Calculated properties

- AlH(CH₃)₂Cl* dissociation to AlH(CH₃)₂* + Cl* on the NiAl(110) surface exposing both Al and Ni: optB88-vdW//rev-vdW-DF2 (remark: this method puts whole depositions too far uphill) ΔE of reaction with adsorbates at infinite separation -0.21 eV
- oxygen vacancy in amorphous In–Ga–Zn–O (In:Ga:Zn = 5:1:3), E_F at CBM, ½O₂ as reference state, 168-atom structure no. 2: HISS (remark: a learned potential made the glass; not checked against measurements) ΔE_f of the most stable configuration among the sites, q = +2 2.77 eV, ΔE_f of the most stable configuration among the sites, q = 0 2.64 eV
- gaseous AuBr2⁺, singlet, rearranged, cation of: gold dibromide: r2SCAN-D4//ωB97X-D3(BJ) (remark: a ground state's spin is unsure; the ion may have a lower form) singlet-to-triplet electronic energy change -0.63 eV
- β-Si3N4(0001) with 6.0 OH and 6.0 NH per nm², etch step (*N)2(*NH)SiF + HF(g) + H2O(g) → (*N)2SiF2···*NH2 + H2O(g) (HF adding across the Si-N back bond (to *NH), with H2O as the proton's relay), 1.50 nm² cell: HSE06-D3(BJ)//r2SCAN+rVV10 (remark: one edge is a state of the slab's back; the surface is metastable, as it has a lower form) calculated thin-slab bandgap (before the etch step, surface states included) 4.99 eV, energy of the highest occupied state of the initial slab, referenced to vacuum -7.22 eV, lowest unoccupied level of the slab relative to the vacuum level before reaction -2.22 eV, calculated band gap of the thin slab at the transition state, including surface states 5.02 eV, calculated band gap E_g of the thin slab after reaction (surface states included, any gas-phase product removed) 5.03 eV, E_HOMO − E_vac of the slab (after the step, any gaseous product desorbed) -7.04 eV
- amorphous SiO₂ with 4.1 OH groups/nm², surface O atom (bonded to Si, and to W of the adsorbate; 0.4 Å below the adsorbate-free surface's top heavy atom) beside the adsorbed product of the step O-H* + O-W(NtBu)2(NMe2)* → (O)2W(NtBu)2* + HNMe2 (earlier: W(NtBu)2(NMe2)2 binds at O-H and loses NMe2 as HNMe2), surface concentration Γ = 0.69 nm⁻²: HSE06 ΔSCF on r2SCAN+rVV10 geometries (remark: its lab check passed, but had no case like this; one small patch, and a learned potential made the glass; the surface is metastable, as it has a lower form; the product may have lower forms) binding energy E_b of the oxygen 1s level with respect to the vacuum level of the surface without adsorbates (calibrated to one measured line) 537.06 eV, ΔE_B(O 1s) relative to the substrate line -1.11 eV
- aqueous cleavage of the Si-H bond of Si(OSiH3)(SiH3)(OH)-H (a cluster model of silicon with oxygen) by OH⁻, extra explicit waters: 3, etchant: 1 M, mechanism: associative: PBE0-D3(BJ)/SMD//B3LYP-D4 (remark: this method missed its lab check; in ωB97M-V/SMD it lies below a neighboring minimum, so is no barrier from that side) ΔG(TS3, H transfer) vs. separated reactants at 25 °C 3.8 kJ mol⁻¹
- am-InGaZnO₄, O atom (bonded to 1 In, 1 Ga and 1 Zn; to 1 In, 1 Ga and 2 Zn without the defect; 2.93 Å from the defect) at an O vacancy (charge +2; the missing O was bonded to 1 Ga and 2 Zn; nearest metals Zn at 2.3 Å, Zn at 3.0 Å, Ga at 3.4 Å, Zn at 3.5 Å and Ga at 3.6 Å): LAK on r2SCAN geometries (remark: such values missed their lab check; a learned potential made the glass; includes a lasting rearrangement of the glass) electric quadrupole coupling constant C_Q of the O-17 nucleus 2.63 MHz
- gaseous IrHCl, name: chlorohydridoiridium: ωB97M-V//ωB97X-D3(BJ) (remark: not checked against measurements; not a one-electron transition, so may not be a spectrum's first strong band) EA (vertical) 1.60 eV
- bare TiN(100), reaction Mo(PhEt)2 → C16H19Mo* + H* (by C-H scission, on the surface's metal atoms; Mo(PhEt)2 = bis(ethylbenzene)molybdenum) at a full inhibitor layer of 3-hexyne (bound by hexyne → C6H9* + ½ H2; 2.8 per nm²), less one molecule per cell,, 1.78 nm² cell: optB88-vdW//r2SCAN+rVV10 (remark: not checked against measurements; a structure isn't fully relaxed; an unconfirmed saddle) apparent barrier (transition state vs. separated reactants) 0.31 eV, change in transition-state energy due to the inhibitor (inhibited − uninhibited, most favorable site on each) 0.42 eV
- product complex of the gas-phase ligand exchange MoO2Br2 + Al(N(CH3)2)3 → MoO2(N(CH3)2)Br + Al(N(CH3)2)2Br, S = 0: ωB97X-D3(BJ) aluminum–bromine distance for the bond that the reaction forms 2.28 angstrom, aluminum-bromine bond order from Mayer analysis for the bond that the reaction forms 1.08
- model native oxide of Mo: a-MoO₃, 4.1 OH nm⁻², reaction HfCl4 → HfCl3* + Cl*, 1.46 nm² slab cell, gas phase at 10 Pa: transition-state theory on ωB97M-V//r2SCAN+rVV10 (remark: r2SCAN+rVV10 missed its lab check on sticking probabilities; an upper limit; from a constrained structure, not a true saddle; one patch of a glass that a learned potential made; other bonds change too; the product can fall back, so it assumes a further step that takes 1 s; with estimated vibrations) log10 of the site-normalised net rate (s⁻¹) at 150 °C, parallel reactions not considered -2.5, log10 of the site-normalised net rate (s⁻¹) at 250 °C, parallel reactions not considered -4.6, log10 of the site-normalised net rate (s⁻¹) at 350 °C, parallel reactions not considered -6.1, log10 of the site-normalised net rate (s⁻¹) at 450 °C, parallel reactions not considered -7.2
- substitutional Nb at the Ti site 1.8 Å below the Si-terminated C54-TiSi₂(111) surface, indexed with a < b < c: BEEF-vdW on rescaled rev-vdW-DF2 geometries (remark: the same calculation in rev-vdW-DF2 missed its lab check on pure metals; the clean surface is partly reconstructed; reference state: run without spin, though it may be magnetic) E_seg (vs. equivalent site 4.7 Å deep, negative when this site is preferred) 0.09 eV
- LaF₃(0001) surface, ligand transfer F* + SiCl4 → Cl* + SiFCl3, which hands Cl to a top La atom (originally bonded to 9 F), 1.33 nm² supercell: RPBE//r2SCAN+rVV10 (remark: r2SCAN+rVV10 missed its lab check on barriers; other bonds change too; this method's largest rise lies between other states) activation energy from the adsorbed state 0.27 eV, energy of the transition state relative to the isolated reactants 0.99 eV, barrier for the reverse step, starting from the adsorbed products 1.13 eV, E_a,overall (largest rise from any state to a later one, incl. desorption) 0.99 eV
- TiAl(110) (γ phase, Al termination) with Mo on one top-plane Al site, reference cell for Miller indices: 4 atoms: rev-vdW-DF2 z(Mo) − z(top atoms of clean surface) -0.09 angstrom, off-centre displacement of the molybdenum atom 0.09 angstrom, nearest-neighbor Mo–Ti distance 2.60 angstrom, nearest-neighbor Mo–Al distance 2.66 angstrom, atoms-in-molecules (AIM) charge of molybdenum -1.20 e, Δr_max (host atoms) 0.17 angstrom
- HfSiO4 [I41/amd], P on Si's site, charge -2, spin 1/2, about C1 symmetry, nucleus: Si with 4 O at 1.66 to 1.75 Å and 1 P at 2.44 Å, 2.44 Å from the atom with the most spin: DD-PBE0 on HSE06 geometries (remark: this charge is never the stable one) spin density integrated over the atom's Voronoi cell 0.040 electrons
- reaction Rh(CH2CHCH2)(CO)2(g) → Rh(s) + 11/4 C(s) + CO2(g) + 5/4 CH4(g): optB88-vdW//rev-vdW-DF2 (remark: this method missed its lab check, putting depositions too far uphill) electronic energy change of the reaction, ΔE -2.92 eV, reaction free energy at 200 °C with each gas at 1 bar -3.33 eV, reaction free energy at 300 °C with each gas at 1 bar -3.41 eV, reaction free energy at 400 °C with each gas at 1 bar -3.49 eV
- the aqueous cleavage of the Si-O bond of Si(OSiH3)3-OH (a cluster model of SiO2) by H2O2 (keeping its O-O bond), 3 further explicit waters, etchant at 1 mol/L, associative path: PBE0-D3(BJ)/SMD//B3LYP-D4 (remark: this method missed its lab check; the change with temperature is unreliable) lg(k/s⁻¹) per bond from Eyring theory at 80 °C and c(etchant) = 1 mol/L -1.4
- rhombohedral AlF₃, Si at an interstitial site: r²SCAN (remark: this charge state isn't settled) QTAIM charge of the Si atom with the defect in the +4 charge state 3.43 e, QTAIM charge of the Si atom with the defect in the +2 charge state 1.65 e, QTAIM charge of the Si atom with the defect in the 0 charge state 0.25 e, QTAIM charge of the Si atom with the defect in the -1 charge state -0.43 e, QTAIM charge of the Si atom with the defect in the -2 charge state -1.10 e
- anatase (TiO₂), O monovacancy adjacent to C incorporated on the O sublattice, in the lowest-energy configuration along its migration path: GGA-PBEsol (remark: a rival form or path lies close; not checked against measurements) minimum principal component of the elastic dipole tensor for q = 0 (positive = expansive) 5.1 eV, second-largest principal component of the elastic dipole tensor for charge state 0 (positive if the defect expands the lattice) 8.4 eV, P_1 in the 0 charge state (elastic dipole principal values ordered P_1 ≥ P_2 ≥ P_3, positive for dilatation of the crystal) 10.4 eV
- gaseous NiF(acac)⁻, doublet, anion of: (acetylacetonato)fluoronickel: ωB97X-D3(BJ) ZPE correction 3.090 eV
- gas-phase reaction Te(OMe)2 + NH3 → Te(NH2)(OMe) + MeOH: transition-state theory on ωB97M-V//PBE0-D3(BJ) (remark: not checked against measurements; the barrier from the reactants' complex may be much higher) lg(k′/s⁻¹) at 200 °C and 100 Pa coreactant partial pressure, pseudo-first-order -6.3, lg(k′/s⁻¹) at 300 °C and 100 Pa coreactant partial pressure, pseudo-first-order -4.8, lg(k′/s⁻¹) at 400 °C and 100 Pa coreactant partial pressure, pseudo-first-order -3.7
- amorphous organosilicate dielectric (SiCOH) containing one -CH3 group per silicon atom (simulated as Si₂₂C₂₂O₃₃H₆₆), one triplet O2 molecule, energetically preferred site in one glass model, centered 2.71 Å from the nearest atom of the unperturbed network, closest approach O–H at 2.53 Å: r2SCAN+rVV10 (remark: not checked against measurements; the glass is a bond-switching model; the search can miss sites where the gas takes an electron or reacts) solution energy (relative to the free gas, negative if bound) -0.25 eV, ZPE term in the dissolution energy 0.02 eV
- bare Mo(110), MoOCl4 adsorbed on a full inhibitor layer of butanethiol (bound by BuSH → C4H9S* + ½ H2; 5.9 per nm²), less one molecule per cell,, 1.54 nm² cell, gas at 10 Pa: transition-state theory on optB88-vdW//r2SCAN+rVV10 (remark: not checked against measurements; its electronic state is in doubt; the inhibitors move aside, over an unknown barrier; with estimated vibrations) base-10 logarithm of the equilibrium fractional coverage of the intact adsorbate at 400 °C, without reactions 0.0
- baddeleyite (ZrO₂), H at an interstitial site adjacent to N incorporated on the O sublattice, charge +1, spin 1/2, on the O site with 3 Zr at a mean 2.09 Å, about C1 symmetry, nucleus: O with 3 Zr at 2.07 to 2.15 Å, 2.67 Å from the atom with the most spin: HSE06 (remark: this charge is never the stable one) ¹⁷O principal hyperfine coupling constant (smallest in magnitude) -0.04 MHz, principal component of A(¹⁷O) with the second-largest magnitude -0.12 MHz, largest-magnitude principal value of the ¹⁷O hyperfine tensor -9.61 MHz, A_iso^core(¹⁷O) 2.48 MHz
- gaseous SiCpF3⁻, doublet, anion of: (cyclopentadienyl)trifluorosilane: ωB97X-D3(BJ) (remark: the ion is at best metastable) shortest distance from the central silicon atom to a ligand carbon atom 2.195 angstrom, maximum Si–C distance (central atom to ligand) 3.623 angstrom, shortest distance from the central silicon atom to a ligand fluorine atom 1.644 angstrom, maximum Si–F distance (central atom to ligand) 1.669 angstrom, min ∠(Cp–Si–F) 106 °, greatest angle between the Si–Cp and Si–F vectors 144 °
- 4H-SiC, B at an interstitial site, μ_tot(q = +3) = 0 μB, μ_tot(q = +2) = 1 μB, q = +2 in a metastable atomic configuration: r²SCAN (remark: one vibration describes it poorly; from an extrapolated curve; such values missed their lab check) Huang–Rhys factor on the q = +2 potential energy surface, starting from the q = +3 structure 26
- dissociative electron attachment to gas-phase CaF₂ yielding CaF⁻ + F: PBE0-D3(BJ)//ωB97X-D3(BJ) (remark: not checked against measurements) thermodynamic threshold (T = 0 K) 4.89 eV
- wet-etch step in which H₃PO₄ in water breaks the Si-O bond of the SiO₂ cluster model Si(OSiH₃)₂Cl-OSiH₃, extra explicit waters: 3, etchant: 1 M, mechanism: associative: ωB97M-V/C-PCM//B3LYP-D4 (remark: this method missed its lab check; the change with temperature is unreliable) lg(k/s⁻¹) per bond from Eyring theory at 80 °C and c(etchant) = 1 mol/L -1.5, lg(k/s⁻¹) per bond from Eyring theory at 160 °C and c(etchant) = 1 mol/L -1.1
- otherwise H-covered Ge(001)-2×1, with its top layer of Si, gain peak (mostly the antisymmetric stretch of H bonded to two Si) in the infrared difference spectrum (after less before, reacting groups only, field normal to the surface, 20 cm-1 line width) of the step Cl* + H* → HCl(g) (with both atoms from the first of two neighbouring top atoms that aren't dimerised (SiH-Cl and SiH-H); each site atom also has an outer H), 2.6 nm² surface cell: r2SCAN+rVV10 (remark: not checked against measurements; this method's intensities are noisy on Si and Ge, and weak ones by twofold or more; the product may have lower forms) increase in infrared intensity per cell (equivalent single line of the same height) 1.9 km/mol
- diffusion of the Si vacancy along the Σ5 (310)[001] symmetric tilt grain boundary in fluorite CoSi2: r²SCAN (remark: not checked against measurements) migration energy along [001] 1.83 eV, migration energy along [13̄0] 2.36 eV, excess migration barrier over bulk for the easiest direction -0.08 eV, migration barrier in the easiest direction minus the bulk's, plus the segregation energy -1.89 eV
- Σ5 (670)/(9-20)[001] asymmetric tilt grain boundary in fcc Ir: r²SCAN (remark: this method missed its lab check) grain boundary energy (γ_gb) 1.824 J m⁻², ΔV/A 0.43 angstrom
- defect-pyrochlore CdZrO3, stress-free: GGA-PBEsol (remark: not checked against measurements; the defect-pyrochlore cell is probably only metastable; the defect-pyrochlore cell's phonons weren't tested) energy relative to perovskite 1762.8 meV per formula unit